| crystal | case | functional | remark | shortest Ga–O bond length [angstrom] | length of the longest gallium–oxygen bond [angstrom] | length of the Ga-O bond to the adsorbed species [angstrom] |
|---|---|---|---|---|---|---|
| amorphous InGaZnO4 with 6.9 OH per nm² | surface Ga atom (bonded to 4 O, and to O of the adsorbate; 2.2 Å below the adsorbate-free surface's top heavy atom) beside the adsorbed product of the step O-InCl2* + H2O → O-InCl(OH)* + HCl (earlier: InCl3 monomer binds at O-H and loses Cl as HCl), coverage 0.86 per nm² | r2SCAN+rVV10 | one small patch, and a learned potential made the glass; the surface is metastable, as it has a lower form; the product may have lower forms | 1.84 | 2.02 | 2.04 |
| pristine β-Ga2O3(010) | surface Ga atom (bonded to 3 O, and to O of the adsorbate; 0.2 Å below the adsorbate-free surface's top heavy atom) beside intact adsorbed hexafluoroacetylacetone (enol), coverage 0.73 per nm² | r2SCAN+rVV10 | the surface is metastable, as it has a lower form; at best metastable, as a reacted form is lower; a bond of the surface opens | 1.75 | 1.87 | 2.02 |